Within LDA, the lanthanum molybdenum nitride LaMoN₃ in Pmc2₁ (remark: doubtful: it relaxed to a cell whose proportions differ from the given one's by over 8%) is found to have an enthalpy of formation of -1.3 eV per atom.
Within HSE06, GaB₃P₃Sb in Cm is found to have an enthalpy of formation of -0.2 eV per atom.
Within AM05, intermetallic TaNi₂ in I4/mmm (remark: doubtful: it includes the strain energy of another functional's geometry) is found to have an enthalpy of formation of -0.3 eV per atom.
Within PBEsol, Zr₄InN₂S in P6̄m2 is found to have an enthalpy of formation of -1.5 eV per atom.
HfRu2Cd in P4/mmm was studied in LDA, where its enthalpy of formation equals -0.2 eV per atom.
Within r²SCAN, Mg2TiO4 in C2/m is found to have an enthalpy of formation of -3.1 eV per atom. In the lab, Mg2TiO4 (Fd-3m) shows a formation enthalpy of -2164 kJ/mol (298 K).
Within SevenNet-0 (machine-learned potential), Rb₂HOBr in P2₁/m is found to have an enthalpy of formation of -1.6 eV per atom.
Within r²SCAN, Cs3Ag3As2 in R-3m is found to have an enthalpy of formation of -0.5 eV per atom.
the zirconium tantalum silicide ZrTa₃Si₂ in Fmm2 was studied in LDA (remark: doubtful: it includes the strain energy of another functional's geometry), where its enthalpy of formation equals -0.6 eV per atom.
Within LDA, Li2HgGeS2Se2 in C2 is found to have an enthalpy of formation of -0.7 eV per atom.
Within r²SCAN, chalcopyrite ZnSnP₂ is found to have an enthalpy of formation of -0.3 eV per atom. Experimentally, it has a formation enthalpy of -86.6 kJ/mol.
PtCoGeSi in Pmn2₁ was studied in MACE-MPA-0 (machine-learned potential), where its enthalpy of formation equals -0.5 eV per atom.